{"compound": "bare Si(100), with buckled dimers (p(2×2))", "system": "surface Si atom (bonded to 3 Si, and to O of the adsorbate; 0.4 Å below the adsorbate-free surface's top heavy atom) beside reacted AlMe2(OiPr) (split into C4H10AlO (on Si) and CH3 (on Si)), coverage 0.85 per nm²", "method": "r2SCAN ΔSCF on r2SCAN+rVV10 geometries", "remark": "its lab check passed, but had no case like this; other products may be lower", "Si 2p3/2 XPS peak position on a binding-energy scale zeroed at the adsorbate-free surface's vacuum level and calibrated with one measured line [eV]": 105.23, "silicon 2p3/2 core-electron binding energy shift (ΔCEBE) from the same level in the substrate [eV]": 0.98, "Si 2p3/2 initial-state shift vs. the substrate line [eV]": 0.83, "final-state relaxation term in BE(Si 2p3/2) − BE(substrate Si 2p3/2) [eV]": 0.15}